Calculated properties

r2SCAN+rVV10//rev-vdW-DF2 predicts that the CH2CHCH2* + O* → CH2CHCH* + OH* step on the (0001) surface of Ru (remark: not checked against measurements) has a reaction energy E_rxn, non-interacting separate adsorbates of 0.41 eV.
RPBE//rev-vdW-DF2 gives the reaction Co(tmeda)Cl2* + SiCl3* → Co(tmeda)Cl* + SiCl4* on Co/Si-terminated CoSi(100) (tmeda: tetramethylethylenediamine) (remark: this method puts whole depositions too far uphill) a reaction energy E_rxn, non-interacting separate adsorbates of 1.05 eV.
rev-vdW-DF2 gives scission of surface-bound SiF3CH3 into surface-bound CH3 and SiF3 on Mo(110) (remark: not checked against measurements) a reaction energy E_rxn, non-interacting separate adsorbates of -1.09 eV.
r2SCAN+rVV10//rev-vdW-DF2 gives the decomposition of chemisorbed or physisorbed CH2N to surface-bound CH2 and N on Al/Co-terminated CoAl(110) (remark: not checked against measurements; the slab's lower magnetic state isn't used) a reaction energy E_rxn, non-interacting separate adsorbates of 0.10 eV.
rev-vdW-DF2 predicts that the reaction cyclo[CH(SiCl)CHCHCHCH]* → cyclo[CH(Si)CHCHCHCH]* + Cl* on Si-terminated hexagonal MoSi2(10-11) (remark: not checked against measurements) has a reaction energy E_rxn, non-interacting separate adsorbates of -0.50 eV.
rev-vdW-DF2 gives the reaction CH3N(CH3)CH2CN(CH3)CH3* + O* → CH3N(CH2)CH2CN(CH3)CH3* + OH* on Ni(111) (remark: not checked against measurements) a reaction energy E_rxn, non-interacting separate adsorbates of 0.10 eV.
rev-vdW-DF2 gives the reaction AlH(EtCp)* → Al(EtCp)* + H* on Al-terminated RuAl(100) (remark: this method puts whole depositions too far uphill) a reaction energy E_rxn, non-interacting separate adsorbates of 0.62 eV.
r2SCAN+rVV10//rev-vdW-DF2 predicts that MoOI3(ads) → MoI3(ads) + O(ads) on Si-terminated Mo3Si(110) (remark: this method puts whole depositions too far uphill) has a reaction energy E_rxn, non-interacting separate adsorbates of -0.06 eV.
r2SCAN+rVV10 gives the reaction CoCp2 → Co(C5H5)* + C5H5* (CoCp2 = bis(cyclopentadienyl)cobalt) at a full inhibitor layer of acetylacetone (enol) (bound by Hacac → C5H7O2* + ½ H2; 2.7 per nm²) on pristine Cu(111) (slab cell with a surface area of 1.48 nm²) (remark: not checked against measurements; the inhibitors move aside, over an unknown barrier) an E(adsorbed products) − E(separated reactants) of -0.65 eV.
r2SCAN+rVV10 gives the etch step *NbO + *Cl → NbOCl(g) (the Nb is an adatom, and takes Cl from the terrace) on Nb(110) with 0.8 Cl per nm² on its terrace (1.23 nm² cell) (remark: not checked against measurements; the open-shell product is less sure) a ΔE_rxn (to separated products) of 5.93 eV, an energy change on desorption of the gaseous product of 5.63 eV and a desorption energy of the gas-phase product from its most stable adsorbed configuration found of 5.90 eV.
PBE0-D3(BJ) on r2SCAN+rVV10 geometries gives the reaction Ta-N + H2O → Ta-OH + H-N of one molecule with one Ta-N bond in glassy Ta3N5 (one typical reaction site, bond length 2.09 Å, first shell of the attacked Ta: 5 N, of the leaving N: 4 Ta at 97°, 99° and 148° to the bond) (remark: the same calculation in r2SCAN+rVV10 missed its lab check on reaction energies; a learned potential made the glass; other bonds change too; the search is unsure in glasses with a metal; the attacked bond doesn't fully break) an overall reaction energy from the free gas molecule and guest-free glass to the product (negative if downhill) of 0.05 eV.
RPBE//rev-vdW-DF2 gives the dissociation of Ir(acac)2* into Ir(acac)* and acac* on the Ir(211) surface (acac: acetylacetonate) (remark: this method puts whole depositions too far uphill) a reaction energy E_rxn, non-interacting separate adsorbates of -0.79 eV.
optB88-vdW//r2SCAN+rVV10 gives the reaction Si-H* + Hf(MeCp)2Me(OMe) → Si-Hf(MeCp)2(OMe)* + CH4 (Hf(MeCp)2Me(OMe) = methoxo(methyl)bis(methylcyclopentadienyl)hafnium) on H-passivated Si(100)-2×1 with each dimer atom bonded to one H (slab cell with a surface area of 1.18 nm²) (remark: not checked against measurements) a reaction energy between isolated reactants and isolated products of -1.21 eV.
RPBE//r2SCAN+rVV10 gives the etch step (*C)2SiF2 + HF(g) → (*C)SiF3 + *CH (HF breaking the Si-C back bond; once the site has reacted with 1 HF) on 4H-SiC(0001), with one H on each top Si atom (0.98 nm² cell) (remark: not checked against measurements; on the hexagonally stacked one of this polytype's two terraces; other bonds change too) an E_rxn (product minus isolated reactants) of -0.49 eV.
RPBE//rev-vdW-DF2 predicts that the reaction CHCHCH* → CHCHC* + H* on Si-terminated C54-TiSi2(111) (remark: not checked against measurements) has a reaction energy E_rxn, non-interacting separate adsorbates of 0.59 eV.
rev-vdW-DF2 gives SiClF3(ads) → SiClF2(ads) + F(ads) on Si-terminated TaSi2(10-12) (remark: not checked against measurements) a reaction energy E_rxn, non-interacting separate adsorbates of -0.33 eV.
r2SCAN+rVV10//rev-vdW-DF2 predicts that the reaction Al(dmap)(CH3)* → Al(dmap)* + CH3* on Al/Ni-terminated NiAl(110) (dmap: 1-dimethylamino-2-propoxide) (remark: this method puts whole depositions too far uphill) has a reaction energy E_rxn, non-interacting separate adsorbates of 0.68 eV.
RPBE//r2SCAN+rVV10 predicts that the reaction BH2* + H* → BH* + H2(g) (elimination from an adsorbed fragment; the group's H leaves with the other site's H) at neighbouring atoms of two dimers in one row (Ge-BH2 and Ge-H) on otherwise H-covered Si(001)-2×1 (2.36 nm² cell) (remark: not checked against measurements; the surface rearranged as it relaxed) has an overall reaction energy to separated products, best site found of 0.53 eV.
r2SCAN+rVV10 predicts that the reaction MoF6 → MoF5* + F* at a full inhibitor layer of acetic acid (bound by AcOH + OH* → C2H3O2* + H2O; 5.4 per nm²), less one molecule per cell, on amorphous Al2O3 surface with an OH density of 7.2 nm⁻² (slab cell with a surface area of 1.11 nm²) (remark: not checked against measurements; one patch of a glass that a learned potential made; other bonds change too; the reference layer relaxed to a lower form; the slab has a lower form) has an E(adsorbed products) − E(separated reactants) of 0.67 eV.
ωB97M-V//r2SCAN+rVV10 with a CCSD(T) cluster correction gives the reaction O-H* + SiCl4 → O-SiCl3* + HCl on SiOCH, modeled as methylated amorphous SiO2 with 2.8 Si-CH3 and 1.4 OH per nm² (slab cell with a surface area of 1.45 nm²) (remark: not checked against measurements; one patch of a glass that a learned potential made; the slab may have a lower form) an E(adsorbed products) − E(separated reactants) of -0.89 eV, a reaction energy between isolated reactants and isolated products of -0.63 eV and a gaseous product desorption energy of 0.25 eV.
RPBE//rev-vdW-DF2 gives the surface reaction AlH3Cl* + TaCl4* ⟶ TaHCl4* + AlH2Cl* on the Al-terminated Al3Ta(110) slab (remark: this method puts whole depositions too far uphill; the program warned about an electronic state) a reaction energy E_rxn, non-interacting separate adsorbates of 0.05 eV.
rev-vdW-DF2 gives the reaction AlH(CH3)2Cl* → AlH(CH3)Cl* + CH3* on Al/Rh-terminated RhAl(110) (remark: this method puts whole depositions too far uphill; a bond is so stretched that an adsorbate may be little more than its pieces) a reaction energy E_rxn, non-interacting separate adsorbates of -0.18 eV.
r2SCAN+rVV10//rev-vdW-DF2 predicts that scission of surface-bound CH3CO into surface-bound CH3 and CO on Rh(211) (remark: not checked against measurements; the slab's lower magnetic state isn't used) has a reaction energy E_rxn, non-interacting separate adsorbates of -0.70 eV.
rev-vdW-DF2//r2SCAN+rVV10 gives the reaction Hf(NMe2)4 → HfC8H24N4(H)* (in which the surface's O-H bond parts, with what it took from the surface in brackets; Hf(NMe2)4 = tetrakis(dimethylamido)hafnium) at a full inhibitor layer of pyrrole (bound by pyrrole + OH* → C4H4N* + H2O; 3.3 per nm²), less one molecule per cell, on amorphous HfO2 surface with an OH density of 6.7 nm⁻² (slab cell with a surface area of 1.19 nm²) (remark: not checked against measurements; a product has no bond to the surface, and might desorb; one patch of a glass that a learned potential made) an E(adsorbed products) − E(separated reactants) of -1.66 eV.